First-principles data

[DFT (r2SCAN)] baddeleyite-type hafnia, As atom occupying an O lattice site (As(O)), O site in a shell of 3 Hf, mean radius 2.08 Å, charge states +5 and +4 with net moments of 0 μB and 1 μB respectively, the +4 state being metastable (remark: it has rearranged away from the named sites; one charge is never the lowest (negative U); the host also self-traps holes; such barriers missed their lab check, and real ones can be far lower): hole capture barrier E_b (classical, CCD, initial charge state q = +4) = 0.02 eV, Marcus hole-capture barrier, q = +4 = 0.01 eV
[RPBE//r²SCAN+rVV10] fluorinated α-Al2O3(0001) with 15.3 F/nm², reaction Al* + 3 F* + 2 THF(g) → Al vacancy + AlF3(THF)2(g) at a top Al atom (originally bonded to 3 O and 3 F), 1.37 nm² surface cell (remark: not checked against measurements): overall reaction energy per atom removed = 1.04 eV
[a collision-limit estimate on PBE0-D3(BJ) with Lindemann falloff] the gas-phase reaction cyclo[C(O)CH2CHCHCHCHCHCH] → cyclo[C(O)CH2CHCHCHCHCCH] + H (remark: not checked against measurements; a species has a lower, rearranged form): log₁₀ k_ub (s⁻¹), upper bound at T = 300 °C and p(N2) = 100 Pa = -18.7
[HSE06 on r²SCAN+rVV10 geometries] layered hexagonal (held flat) AlN with In on 16.7% of the cation sites, clamped to the wurtzite phase's (0001) plane at +3% biaxial strain, one quasi-random Al40In8N48 cell (remark: this method missed its lab check): computed band gap (counting any defect levels) = 3.53 eV
[hybrid DFT (HSE06)] F dopant at the O site of amorphous In-Ga-O with cation ratio In:Ga = 2:1, O site, d(Ga–O) = 1.86, 1.94 Å and d(In–O) = 2.26 Å in the defect-free cell (remark: a learned potential made the glass; not checked against measurements; one site in one model; includes a lasting rearrangement of the glass): (+/−) CTL below the CBM = -1.20 eV
[DLPNO-CCSD(T)/CBS//B3LYP-D4 plus ωB97M-V/SMD solvation] transformation of HCl plus Si(OH)(OSiH3)3 into H2O plus SiCl(OSiH3)3 under aqueous conditions, undissociated solutes at 1 mol L⁻¹ in pure water, no explicit solvent molecules (remark: checked against only a few measurements): Gibbs free energy change for the reaction at 25 °C = 8.7 kJ mol⁻¹
[transition-state theory on optB88-vdW//r²SCAN+rVV10] Ge(100)-(2×1), with one H on each dimer atom, reaction Ge-H* + BCl3 → Ge-BCl2* + HCl, 1.28 nm² cell, gas at 10 Pa (remark: r2SCAN+rVV10 missed its lab check on sticking probabilities; with estimated vibrations): log10 of the site-normalised net rate (s⁻¹) at 150 °C, parallel reactions not considered = -11.5, log10 of the site-normalised net rate (s⁻¹) at 250 °C, parallel reactions not considered = -9.2, log10 of the site-normalised net rate (s⁻¹) at 350 °C, parallel reactions not considered = -7.6, log10 of the site-normalised net rate (s⁻¹) at 450 °C, parallel reactions not considered = -6.5
[DFT (r2SCAN)] polar orthorhombic (Pca21) HfO2 with Ce on 6.25% of the cation sites, (111) film at +2% biaxial strain, one quasi-random Hf30Ce2O64 cell, single domain, axis 1 the long one and 3 along the polarization as counted from fluorite (remark: not checked against measurements): stiffness matrix element C44 = 86 GPa, stiffness matrix element C55 = 61 GPa, stiffness matrix element C66 = 108 GPa
[HSE06 on r²SCAN+rVV10 geometries] slab model of the orthorhombic Pbcn ZrO2 (110) surface (free-standing, 4 cation layers), Miller indices referred to a 5.0 × 5.6 × 5.2 Å cell, clean surface (remark: not checked against measurements; the Pbcn crystal isn't quite a minimum; it may have no barrier to the lower form; only metastable; the k-mesh can miss a band edge): ionization energy averaged over both surfaces = 6.88 eV, electron affinity averaged over both surfaces = 1.59 eV, computed band gap (counting any surface states) = 5.30 eV
[rev-vdW-DF2//r²SCAN+rVV10] bare AlAs(110) surface, reaction Ga(CH3)3(g) → Ga(CH3)2* + CH3* (dissociative adsorption; Ga(CH3)2 goes to the As atom and CH3 to the Al atom) at two bonded surface atoms (bare Al and bare As), 1.36 nm² surface cell (remark: not checked against measurements): overall reaction energy, from the separated reactants to the product = -1.47 eV
[ωB97M-V//ωB97X-D3(BJ)] gaseous IrF3Cl⁻, anion of: chlorotrifluoroiridium: lowest-energy spin multiplicity = 3
[DFT (r2SCAN)] hcp Ru(0001) roughened by a half-monolayer strip of its own atoms between two straight steps, distance between step edges ≈ 14.1 Å, surface repeat unit of 76 Å² (remark: not checked against measurements): k∥-conserving fraction of electron reflection = 0.31, R_inter (fraction of electrons reflected into another band) = 0.34
[transition-state theory on optB88-vdW//r²SCAN+rVV10] a-Si3N4 with an areal density of 4.3 per nm² for NH2 and 4.3 per nm² for NH, reaction NH2* + BuSH → SBu* + NH3 (BuSH = butanethiol), 1.16 nm² surface unit cell, gas-phase pressure of 10 Pa (remark: r2SCAN+rVV10 missed its lab check on sticking probabilities; its edge-sharing tetrahedra may be unusually reactive; one patch of a glass that a learned potential made; the slab has a lower form): log10 of the site-normalised net rate (s⁻¹) at 150 °C, parallel reactions not considered = -5.0, log10 of the site-normalised net rate (s⁻¹) at 250 °C, parallel reactions not considered = -4.3, log10 of the site-normalised net rate (s⁻¹) at 350 °C, parallel reactions not considered = -3.9, log10 of the site-normalised net rate (s⁻¹) at 450 °C, parallel reactions not considered = -3.6
[DFT-PBEsol] fcc platinum, substitutional Mo (Mo(Pt)) (remark: this method missed its lab check): principal value of the isotropic elastic dipole tensor, P (positive = expansive) = -0.5 eV
[r²SCAN-D4//ωB97X-D3(BJ)] gas-phase dissociative ionization e⁻ + W(NtBu)2(NMe2)2 → W(NtBu)2(NMe2)⁺ + NMe2 + 2 e⁻ (remark: not checked against measurements): 0 K thermochemical threshold energy = 9.93 eV
[DFT (LDA)] TiO2 (α-PbO2 prototype, 8 f.u.) with 1 In-for-Ti and 1 Sb-for-Ti substitutions, lowest in energy of the arrangements tried, cell shape and volume relaxed (remark: the same calculation in r2SCAN+rVV10 missed its lab check; these methods wrongly put other TiO2 phases below rutile; the α-PbO2-type cell's phonons weren't tested): total energy with respect to the rutile phase = -37.3 meV per formula unit